GaVNi$_{2}$ in Fm-3m / r2SCAN+rVV10 / magnetic moment 0.00 μB per atom
Mg$_{2}$GdCa in Fm-3m / DFT (PBE) / magnetic moment 0.00 μB per atom
Mg$_{4}$OF$_{6}$ in P6$_{3}$mc / r2SCAN+rVV10 / magnetic moment 0.00 μB per atom
NaSn3 in I4132 / DFT (r2SCAN) / magnetic moment 0.00 μB per atom
Cs2CeCl4F2 in C2/m / r2SCAN+rVV10 / magnetic moment 0.00 μB per atom
Ti$_{2}$CsAs$_{2}$ in I4/mmm / DFT (r2SCAN) / magnetic moment 0.00 μB per atom
YScB8 in P4/mbm / DFT (r2SCAN) / magnetic moment 0.00 μB per atom
NiCo$_{4}$La in Cmmm / DFT (r2SCAN) / magnetic moment 1.09 μB per atom
BeAu$_{2}$ in I4/mmm / DFT (r2SCAN) / magnetic moment 0.00 μB per atom
PaSiAs in I4/mmm / r2SCAN+rVV10 / magnetic moment 0.00 μB per atom
CoLa$_{2}$O$_{2}$Se$_{2}$ in P4$_{2}$/nmc / DFT (r2SCAN) / magnetic moment 0.00 μB per atom
apatite-type Pb$_{5}$As$_{3}$O$_{12}$Cl / r2SCAN+rVV10 / magnetic moment 0.00 μB per atom
AlFe$_{3}$Sc$_{2}$ in P6$_{3}$/mmc / DFT (r2SCAN) / magnetic moment 0.00 μB per atom
Rb2Zn3Ga3As6 in R32 / DFT (PBEsol) / magnetic moment 0.00 μB per atom
tungsten(IV) telluride in Pnnm / r2SCAN+rVV10 / magnetic moment 0.00 μB per atom
MgOsB in Fddd / DFT (PBE) / magnetic moment 0.00 μB per atom